First-principles data

## SnTiS2Se2 (space group P3m1), on the lattice of HfSnS2Se2
r2SCAN results
hole mass (harmonic mean over directions): 0.240 m_e

## SnNiBr4, sheet
r2SCAN results
ionization potential: 5.91 eV

## CuAu-type InGaAs2
PBEsol results
remark: without LO-TO splitting
highest zone-center phonon frequency: 237 cm⁻¹

## Nb8Ag2O21 (space group C2/m)
HSE06@PBE results
theoretical band gap: 3.73 eV